First-principles data

[MACE-MPA-0 (machine-learned potential)] Ba2SrAlO (P4/mmm), on the lattice of Ba2SrInO: shear modulus (Hill average) = 22.30 GPa, Young's modulus (Hill average) = 54.15 GPa, elastic constant C11 = 57.32 GPa, elastic constant C12 = 13.56 GPa, elastic constant C13 = 20.64 GPa, elastic constant C33 = 60.73 GPa
[HSE] Ba4IrO6 (R-3c): computed band gap = 1.15 eV